{"formula": "Ag2Nb2SeS5", "sg": "Cm", "xc": "SG4", "remark": "doubtful: it includes the strain energy of another functional's geometry", "energy of formation [eV per atom]": -0.67}
{"formula": "Ti2CoNi2Si4", "sg": "P3m1", "xc": "r2SCAN+rVV10", "energy of formation [eV per atom]": -0.62}